Within r²SCAN, diffusion of the pair of substitutional Si and a vacancy on Ti sites along the Σ13 (510)[001] symmetric tilt grain boundary in rock-salt TiN (remark: not checked against measurements; not relaxed in its magnetic state) is found to have a segregation energy of the defect from the TiN lattice interior (negative = trapped at the boundary) of -1.37 eV.